## Y–Pb pair (neutral atoms, isolated), lowest state found, V(r)/(Z_1Z_2e²/4πε_0r)
scalar-relativistic r2SCAN results
remark: not checked against measurements; lacks spin-orbit coupling, which matters here
screening function (1.1 Å apart): 0.00451
screening function (1.2 Å apart): 0.00330
screening function (1.3 Å apart): 0.00243
screening function (1.4 Å apart): 0.00180
screening function (1.5 Å apart): 0.00132
screening function (1.6 Å apart): 0.000958

## hexagonal intermetallic Al₃Ir in P6₃/mmc, randomly distributed substitutional Al on Ir sites, c = 6.2/100 per lattice site, or 25% relative to Ir sites only
LDA on PBEsol geometries results
remark: the perfect host distorts too; the lattice partly rebuilt itself on relaxing; a cell changed shape, which a film might not allow
density of states at the Fermi level: 0.29 states/(eV atom)

## WF₆ on α-cristobalite SiO₂(101) with 4.9 F/nm², adsorbed as the whole molecule, 0.61 per square nanometre
RPBE-D3//r2SCAN+rVV10 results
remark: not checked against measurements
adsorption energy (negative if bound): -0.27 eV

## O vacancy with added H and OH near the interface of amorphous SiO2 on amorphous InGaZnO4 (model 2), a-SiO₂ side of interface 1, d = 1.7 Å
DFT-HSE06 results
remark: one site in one model; includes a wider rearrangement of the stack; a lower structure may be missing; not checked against measurements
binding energy (positive if bound) relative to a free H atom and a free OH radical (Fermi level at the VBM of amorphous InGaZnO4): 3.46 eV
binding energy (positive if bound) relative to a free H atom and a free OH radical (Fermi level at mid-gap of amorphous InGaZnO4): 6.09 eV

## gas-phase reaction W(CO)₅(PH₃)⁻ → W(CO)₅⁻ + PH₃
ωB97M-V//ωB97X-D3(BJ) results
remark: not checked against measurements; the ion is at best metastable
dissociation energy at 0 K: -0.05 eV

## freestanding GaTe monolayer with one Ga vacancy
DFT-HSE06 results
remark: not checked against measurements
formation energy when neutral (from solid Ga): 2.42 eV
formation energy when neutral (Ga-rich): 2.42 eV
formation energy when neutral (Te-rich): 1.49 eV

## 4H-SiC in P63mc, interstitial Au
r2SCAN with HSE06 band edges results
remark: a lower state may be missing; a charge may not be stable
zero phonon line (hole capture at charge 0): 2.35 eV
relaxation energy (hole capture at charge 0): 1.15 eV
emission width at 300 K (hole capture at charge 0): 0.63 eV

## an isolated pair of neutral Ge and Sb atoms, lowest electronic state found, classical scattering by the repulsive part of the potential, by centre-of-mass energy
scalar-relativistic CCSD(T) results
remark: not checked against measurements
momentum-transfer cross section (at 100 eV): 4.60 Å²
momentum-transfer cross section (at 300 eV): 2.95 Å²

## cubic C in Fd3̄m, H_C center, 1×10²⁰ cm⁻³ neutral defects, each with 1 unpaired electron and hydrogen relaxed off-center
r2SCAN + T-matrix and Boltzmann transport results
remark: this method missed its lab check; leaves out scattering by the defect's spin or reorientation
lattice thermal conductivity at 300 K (free paths limited by boundaries to 20 nm): 61.9 W/(m K)
lattice thermal conductivity at 300 K (free paths limited by boundaries to 100 nm): 164 W/(m K)
lattice thermal conductivity at 300 K (free paths limited by boundaries to 1000 nm): 344 W/(m K)

## a-Al₂O₃/a-Si₃N₄ stack, N atom (bonded to 3 Si at 1.69 to 1.71 Å; 1.2 Å into the amorphous Si3N4 from the interface) in a stack
PBEsol ΔSCF on HSE06 geometries results
remark: atoms' shifts narrowly missed their lab check; one small model of the interface
core-level N 1s binding-energy shift (relative to the mean line inside the amorphous Si3N4): 0.20 eV
initial-state part of the N 1s shift (relative to the mean line inside the amorphous Si3N4): -0.04 eV
final-state (screening) part of the N 1s shift (relative to the mean line inside the amorphous Si3N4): 0.24 eV

## gaseous Te(SiH3)2, name: bis(silyl)tellurium
ωB97X-D3(BJ) results
Te-Si distance (center to ligand): 2.465 Å
Si-Te-Si angle: 89 degrees

## complex of one oxygen vacancy and 2 fluorine atoms near the a-HfO₂/a-InGa₃Zn₂O₈ interface, a-HfO₂ side of interface 2, d = 0.1 Å
HISS results
remark: one site in one model; shallow levels aren't counted; includes a wider rearrangement of the stack
stable charge with the Fermi level at the VBM of amorphous InGa3Zn2O8: 2 e
stable charge with the Fermi level at the CBM of amorphous InGa3Zn2O8: 0.00 e